Calculated properties

| crystal | symmetry | case | method | remark | result |
|---|---|---|---|---|---|
| monoclinic Y₅Fe₂ | C2/c, No. 15 | (001) surface, 10.3 Å thick film | PBEsol | - | density of states within about 0.2 eV of the Fermi energy 1.013 states/eV per atom |
| orthorhombic V₂CrW | Imm2, No. 44 | - | TM | doubtful: it includes the strain energy of another functional's geometry | mixing energy relative to V₃W and Cr₃W in the Immm structure -43.20 meV/atom |
| wolframite-type MgMoO₄ | - | - | r2SCAN | - | length of lattice vector a 4.682 Å; lattice parameter b 5.694 Å; c lattice constant 4.888 Å; β angle of the conventional unit cell 90.03 deg |
| orthorhombic Y₂BiSbO₈ | Cmmm, No. 65 | (010) surface, 10.8 Å thick film | HSE06 | - | ionization energy 8.02 eV |
| SbGaTe3 | P21/m | sheet, 2 layers | rVV10 | - | cleaving energy 0.35 J/m^2 |
| monoclinic NiV₂O₆ | C2/c, No. 15 | neutral Oᵢ center, 36-atom simulation cell, with respect to the elemental phases | r2SCAN+rVV10 | doubtful: it includes the strain energy of another functional's geometry | E_form 1.04 eV |
| orthorhombic RbNbS₃ | Cmc2₁, No. 36 | (010) surface, 18.2 Å thick film | SevenNet-0 (machine-learned potential) | - | surface energy per unit area 0.08 J/m^2 |
| trigonal CsKSeF₆ | P312, No. 149 | neutral Csᵢ center, 27-atom host supercell | r2SCAN | - | net μ_spin per cell 0.999 Bohr magnetons; largest single-site spin moment (m_max) 0.184 Bohr magnetons |
| monoclinic Li₂ZnGeS₄ | Pc, No. 7 | Sn(Ge) center, 1/4 substitution | r2SCAN+D3(BJ)-ATM | - | ΔE_sub -0.04 eV |
| Ba2HfSe4 | P21/m | Ta substituting for Hf, 1 in 4 | PBEsol | doubtful: the moment doesn't fit the electron count, so bands are partly filled on this k-mesh | net μ_spin per cell 0.667 Bohr magnetons; largest single-site spin moment (m_max) 0.253 Bohr magnetons |
| tetragonal SrCuIn₃ | I4mm, No. 107 | Fe(Cu) center, 1/5 substitution | PBEsol | - | density of states within about 0.4 eV of the Fermi energy 0.490 states/eV per atom; spin polarization around the Fermi energy -20.30 %; largest single-site spin moment (m_max) 2.309 Bohr magnetons |
| Pb3GeO8 | P2 | - | PBEsol | - | Voigt–Reuss–Hill shear modulus 46.35 GPa; Young's modulus (Voigt–Reuss–Hill average) 125.3 GPa; highest phonon frequency at q = 0 for the cell used in the calculation 638.9 1/cm; mixing energy relative to PbO₂ and GeO₂ in the Pbcn structure 37.71 meV/atom; Poisson's ratio (Voigt–Reuss–Hill average) 0.352; aggregate compressional wave velocity VP 4.732 km/s |
| titanite-type CaGe₂O₅ | C2/c, No. 15 | K(Ca) center, 1/4 substitution | PBEsol | doubtful | computed widest DOS gap near the Fermi level EF 2.567 eV |
| Ca4ZrPd5 | P4/mmm | (101) surface, 10.1 Å film | r2SCAN+D3(BJ)-ATM | - | density of states within about 0.2 eV of the Fermi energy 0.611 states/eV per atom |
| orthorhombic BaBiCuS₃ | Cmcm, No. 63 | - | PBEsol | - | mean atomic volume 23.3 Å^3/atom |
| tetragonal In₂CdGeSe₄ | I-42m, No. 121 | - | rev-vdW-DF2 | - | computed electronic band gap 0.00 eV |
| ZnTiN2 | Pna21 | V substituting for Ti, 1 in 8 | PBEsol | - | net μ_spin per cell 1 Bohr magnetons; largest single-site spin moment (m_max) 0.599 Bohr magnetons |
| tetragonal Ag₅Cu | P4/mmm, No. 123 | (110) surface, 8.1 Å thick film | EAM (force field) | - | surface energy per unit area 1.04 J/m^2 |
| SrHN | I4mm | (110) surface, 15.9 Å film | HSE06 | - | surface energy per unit area 0.19 J/m^2 |
| hexagonal Nb₂FeGa₃ | P6₃/mmc, No. 194 | - | r2SCAN | - | density of states within about 0.4 eV of the Fermi energy 0.436 states/eV per atom; spin polarization around the Fermi energy -26.02 %; largest single-site spin moment (m_max) 2.074 Bohr magnetons |
| ZrNiAuAl | P-3m1 | (10-10) surface, 3.7 Å film | HSE06 | - | density of states within about 0.2 eV of the Fermi energy 0.448 states/eV per atom |
| La9Ru4In5 | I4/mmm | - | r2SCAN+SOC | - | density of states within about 0.4 eV of the Fermi energy 0.692 states/eV per atom |
| InSb3S6 | Cmc21 | sheet, 1 layer | r2SCAN | - | average electron effective mass 0.36 m0 |
| tetragonal ordered Cd₀.₂Hg₀.₄Zn₀.₄Te | I-4m2, No. 119 | (100) surface, 8.9 Å thick film | r2SCAN | - | CBM depth below vacuum 3.98 eV |